{"compound": "a-Ta2O5 slab with 4.7 surface OH per nm²", "system": "(cyclopentadienyl)tris(dimethylamido)hafnium adsorbed, lateral cell area: 1.27 nm²", "method": "ωB97M-V//r2SCAN+rVV10", "remark": "not checked against measurements; one patch of a glass that a learned potential made; the slab has a lower form", "adsorption energy for molecular (undissociated) adsorption, negative if favorable [eV]": -2.21}
{"compound": "SiBCN (amorphous, 8 at% H, model formula Si28B24N54C8H10)", "system": "reaction B-C + H2 → B-H + H-C of one molecule with one B-C bond, at one 1.55 Å bond picked as typical, with the attacked B bonded to 2 N and 1 C, and the leaving C to 2 B and 2 Si at angles of 99°, 111° and 118° to the bond, at the transition state", "method": "r2SCAN+rVV10", "remark": "the glass is a bond-switching model; other bonds change too", "imaginary vibrational frequency with the remaining glass atoms frozen [1/cm]": 906, "distance between the attacked B and the leaving C [Å]": 1.85, "internuclear distance r between the target boron and the molecule's hydrogen atom that attacks it [Å]": 1.30, "distance of the transferred hydrogen from the incoming molecule's attacking hydrogen [Å]": 1.16, "separation between the departing carbon and the hydrogen being transferred [Å]": 1.33}
{"compound": "TiO2 with an amorphous structure", "system": "reaction Ti-O + H2 → Ti-H + H-O of one molecule with one Ti-O bond, at one 2.22 Å bond picked as typical, with the attacked Ti bonded to 6 O, and the leaving O to 4 Ti at angles of 101°, 109° and 141° to the bond, in the product", "method": "r2SCAN+rVV10", "remark": "a learned potential made the glass; other bonds change too; reducing the cations instead may be far more favourable", "distance between the attacked Ti and the leaving O [Å]": 3.14, "internuclear distance r between the target titanium and the molecule's hydrogen atom that attacks it [Å]": 1.93, "distance of the transferred hydrogen from the incoming molecule's attacking hydrogen [Å]": 1.60, "separation between the departing oxygen and the hydrogen being transferred [Å]": 0.98}
{"compound": "amorphous InGaZnO_x (In/Ga/Zn molar ratio 10/1/1)", "system": "In atom (neighbours O at 2.12, 2.18, 2.19, 2.19 and 2.44 Å; H at 1.78 Å; nearest metal Ga at 3.19 Å; 1.78 Å from the defect) at interstitial H (charge -1; as H on metal; nearest metals In at 1.8 Å, In at 2.0 Å, Ga at 3.2 Å, In at 3.3 Å and Zn at 3.5 Å)", "method": "HSE06 ΔSCF on r2SCAN geometries", "remark": "not checked against measurements; a learned potential made the glass; usually not the lowest form at this charge; without the cell's charged background, about 0.2 eV higher per unit of positive charge", "In 3d BE shift vs. mean In BE of the defect-free film [eV]": -0.33}
{"compound": "the reaction Ni(dmap)* → Ni* + dmap* on Ni-terminated δ-Ni2Si(100) (axes b < a < c)", "system": "dmap: 1-dimethylamino-2-propoxide", "method": "RPBE//rev-vdW-DF2", "remark": "this method puts whole depositions too far uphill", "surface reaction energy ΔE, each adsorbate in its own cell [eV]": 0.06}
{"compound": "bare NiAl(110)", "system": "C atom (in C2H3O; bonded to O and C, and to Ni of the surface) of reacted acetic acid (split into C2H3O (on Al and Ni) and OH (on Al and Ni)), coverage 1.08 per nm²", "method": "r2SCAN ΔSCF on r2SCAN+rVV10 geometries", "remark": "not checked against measurements; other products may be lower", "EB(C 1s) + Φ(adsorbate-free surface) − EB(C 1s, C bonded to 2 O and C in AcOH gas) [eV]": -5.18, "initial-state C 1s CLS vs C bonded to 2 O and C in AcOH(g), with the adsorbate-free surface work function Φ added [eV]": -0.04, "final-state relaxation component of the C 1s chemical shift referenced to C bonded to 2 O and C in the free AcOH molecule after adding the work function of the surface without the adsorbate [eV]": -5.14}
{"compound": "Na adatom on a freestanding 2H-MoSe2 monolayer", "method": "r2SCAN+rVV10", "remark": "depends on the cell's size; a carrier spreads over the cell; not checked against measurements", "binding energy of the free neutral atom to the sheet (positive if bound) [eV]": 1.27}
{"compound": "otherwise H-covered Si(001)-2×1", "system": "reaction GeCl2(g) → GeCl2* (addition to dangling bonds; the Ge atom bridges the two sites) at the two atoms of one dimer (bare Si and bare Si), 2.36 nm² cell", "method": "HSE06-D3(BJ)//r2SCAN+rVV10", "remark": "not checked against measurements; one of the step's bonds has already formed", "reactant adsorption energy (negative if bound) [eV]": -2.48}
{"compound": "amorphous HfO2 with 6.7 OH per nm²", "system": "(3-aminopropyl)triethoxysilane adsorbed, 1.19 nm² cell", "method": "HSE06-D3(BJ)//r2SCAN+rVV10", "remark": "not checked against measurements; one patch of a glass that a learned potential made", "adsorption energy for molecular (undissociated) adsorption, negative if favorable [eV]": -2.25}
{"compound": "Ti–N bond cleavage in Ti(OH)3-NH2 (a cluster model of the oxidized titanium nitride surface) by F⁻ in aqueous solution", "system": "pathway with the entering group first bound to the metal, at 1 M etchant with 3 more explicit waters", "method": "ωB97M-V/SMD//B3LYP-D4", "remark": "this method missed its lab check; the metal has fewer neighbors than in many solids, so may react far more easily than its film; the metal may hold too few waters; ωB97M-V's barriers on metals are below measured ones", "gas-phase electronic energy term in the Gibbs free energy barrier ΔG‡ at 25 °C [kJ mol⁻¹]": -27.6, "continuum solvation contribution to the Gibbs energy of activation at 25 °C [kJ mol⁻¹]": 59.4, "ZPE part of the Gibbs barrier (25 °C) [kJ mol⁻¹]": -5.5, "thermal enthalpy correction to ΔG‡ (excluding ZPE) at 25 °C [kJ mol⁻¹]": 0.9, "−TΔS‡ at 25 °C [kJ mol⁻¹]": -3.7}
{"compound": "InGaZnO4 (IGZO)", "space_group": "P2/m", "system": "nearest-neighbor F_i–W_In pair, Ga and Zn ordered in rows, charge +2, on the In site with 6 O at 2.17 to 2.23 Å, atom: O with 1 W at 1.75 Å, 1 Zn at 2.08 Å and 1 F at 2.24 Å, 1.8 Å from the defect", "method": "r2SCAN ΔSCF", "remark": "such values missed their lab check", "oxygen 1s core-electron binding energy minus its value at the same site in the defect-free lattice [eV]": 1.22, "O 1s binding energy minus its site-averaged value in the defect-free lattice [eV]": 0.98, "initial-state O 1s binding-energy shift with respect to the corresponding site in the pristine crystal [eV]": 1.47, "final-state contribution to the O 1s core-level shift relative to the same site in the perfect crystal [eV]": -0.25}
{"compound": "gas-phase dissociation pyrazine → C4H3N2 (SMILES [c]1cnccn1) + H", "method": "PBE0-D3(BJ)//ωB97X-D3(BJ)", "remark": "not checked against measurements", "bond strength (BDE, 0 K) [eV]": 4.44}
{"compound": "gaseous Mo(Me-amd)", "system": "name: (N,N'-dimethylacetamidinato)molybdenum", "method": "ωB97M-V without VV10//ωB97X-D3(BJ)", "permanent dipole moment [D]": 2.44}
{"compound": "wurtzite aluminum nitride", "system": "Al_N defect, global-minimum configuration found for each charge state", "method": "r2SCAN meta-GGA", "remark": "not checked against measurements", "P_min (q = -1, EF at VBM), lowest principal value of the elastic dipole tensor Pij (P > 0 for expansion) [eV]": 23.8, "intermediate principal component of the defect elastic dipole in charge state -1, Fermi energy at the valence-band maximum, positive for a defect that expands the host [eV]": 29.0, "largest elastic dipole eigenvalue at charge -1, Fermi energy at the valence-band maximum (positive if the lattice expands) [eV]": 35.5}
{"compound": "boron interstitial in amorphous Ta4N5", "system": "inserted into the largest voids, then relaxed, average over sites", "method": "r2SCAN meta-GGA", "remark": "this method missed its lab check; a learned potential made the glass; the glass settled further at some sites; single hops understate the barrier to diffusion", "single-hop diffusion barrier, easiest hop [eV]": 1.36, "solution energy at the transition state of the lowest-barrier hop (bulk B reference) [eV]": 1.70}
{"compound": "Cu (copper)", "space_group": "Fm-3m", "system": "iron impurity atoms dissolved", "method": "PBEsol on r2SCAN geometries", "remark": "the same calculation in r2SCAN missed its lab check on differences between solutes", "equilibrium activation energy for diffusion by the vacancy mechanism, relative to its most stable site [eV]": 2.10}